Task: estimate the r2SCAN+rVV10 result for KHgScCl6 (space group P-31c, No. 163).
Answer: mean Bader basin volume (K) 21.6 Å³, mean Bader basin volume (Hg) 19.8 Å³, mean Bader basin volume (Sc) 9.7 Å³ and mean Bader basin volume (Cl) 33.3 Å³

Task: estimate the r²SCAN result for Ba2PdAg3 (space group Fmmm, No. 69).
Answer: calculated band gap 0.00 eV